{"formula": "oxygen vacancy near the a-ZrO2/a-Al2O3 interface", "case": "5.4 Å from interface 1 on the amorphous ZrO2 side", "xc": "HISS", "remark": "one site in one model; a metastable level in HSE06; the glass itself may hold the carrier; a lower structure may be missing; the same calculation in HSE06 missed its lab check", "(+2/+1) charge transition level above the a-ZrO2 VBM [eV]": 4.86}
{"formula": "oxygen vacancy near the a-ZrO2/a-SiO2 interface", "case": "site in the amorphous SiO2 film, 1.4 Å off interface 2, bonds to 2 silicon and 1 zirconium", "xc": "HISS", "remark": "one site in one model; a metastable level in HSE06; the same calculation in HSE06 missed its lab check", "(+2/+1) charge transition level above the a-ZrO2 VBM [eV]": 4.82, "(+1/0) charge transition level above the a-ZrO2 VBM [eV]": 3.74}